Q: What does r2SCAN give for orthorhombic V$_{3}$Rh$_{2}$Ir in #65?
A: The ħω_p is 3.99 eV, the root-mean-square Fermi velocity is 3.13 ×10⁵ m/s, the resistivity–mean free path product (ρλ) is 11.0 ×10⁻¹⁶ Ω m², the plasma frequency along the direction where it is lowest is 3.79 eV, the plasma frequency along the direction where it is highest is 4.24 eV and the figure of merit ρλ along the optimal transport axis is 10.1 ×10⁻¹⁶ Ω m².

Q: What does r2SCAN give for orthorhombic Ca$_{3}$Ni$_{6}$P$_{5}$ in #59?
A: The ħω_p is 2.91 eV, the root-mean-square Fermi velocity is 2.74 ×10⁵ m/s, the resistivity–mean free path product (ρλ) is 17.5 ×10⁻¹⁶ Ω m², the plasma frequency along the direction where it is lowest is 2.00 eV, the plasma frequency along the direction where it is highest is 3.95 eV and the figure of merit ρλ along the optimal transport axis is 10.2 ×10⁻¹⁶ Ω m².